Calculated properties

ThPtIn (space group P-62m), (10-10) surface, 6.5 Å film
functional: N12
work function: 2.76 eV